Within r²SCAN, SrCa5Ga6 (Cmmm) is found to have a mean Bader effective charge QB of Sr of 1.25 e, a mean Bader effective charge QB of Ca of 1.31 e and a mean Bader effective charge QB of Ga of -1.30 e. Within r2SCAN+rVV10, Ba2ScAlSe5 (Cmc2_1) is found to have a mean Bader effective charge QB of Ba of 1.45 e, a mean Bader effective charge QB of Sc of 1.81 e, a mean Bader effective charge QB of Al of 2.21 e and a mean Bader effective charge QB of Se of -1.38 e. Ba2FeScAsO3 (P4/nmm) was studied in r²SCAN, where its mean Bader effective charge QB of Ba equals 1.48 e, its mean Bader effective charge QB of Fe equals 0.55 e, its mean Bader effective charge QB of Sc equals 2.00 e, its mean Bader effective charge QB of As equals -1.23 e and its mean Bader effective charge QB of O equals -1.43 e. Within r²SCAN, Mg2Cu3Al2 (R-3m) is found to have a mean Bader effective charge QB of Mg of 1.49 e, a mean Bader effective charge QB of Cu of -1.82 e and a mean Bader effective charge QB of Al of 1.24 e. CdAl4S7 (Pmn2_1) was studied in r2SCAN+rVV10, where its mean Bader effective charge QB of Cd equals 0.94 e, its mean Bader effective charge QB of Al equals 2.35 e and its mean Bader effective charge QB of S equals -1.48 e. Within r2SCAN+U, K3Mn2O8 (C2/m) is found to have a mean Bader effective charge QB of K of 0.89 e, a mean Bader effective charge QB of Mn of 2.04 e and a mean Bader effective charge QB of O of -0.84 e. Within r²SCAN, ScFeGe (P-62m) is found to have a mean Bader effective charge QB of Sc of 1.53 e, a mean Bader effective charge QB of Fe of -0.07 e and a mean Bader effective charge QB of Ge of -1.46 e. ZrNbTc2 (P4/mmm) was studied in r²SCAN, where its mean Bader effective charge QB of Zr equals 1.37 e, its mean Bader effective charge QB of Nb equals 0.98 e and its mean Bader effective charge QB of Tc equals -1.17 e.